crystal; system; functional; remark; O 1s core-level binding energy relative to E_F (calibrated against one experimental peak) [eV]
bare (110)-oriented tantalum surface; "O atom (in C4O4W; bonded to C, and to 3 Ta of the surface; one of 3 alike) of the adsorbed product of the step W(CO)5* → W(CO)4* + CO* (earlier: W(CO)6 dissociates at its bond to CO), adsorbate coverage of 0.81 per nm²"; PBEsol ΔSCF on r2SCAN+rVV10 geometries; "its lab check passed, but had no case like this; the product may have lower forms"; 532.28